{"formula": "lanthanum yttrium oxide LaYO3", "sg": "R-3, #148", "case": "R-3-type order, 50% pairs of dissimilar atoms", "xc": "HSE", "remark": "doubtful: a label or description may not fit the structure that was computed", "energy relative to the R-3 order with 61% unlike pairs [meV/atom]": 30.06}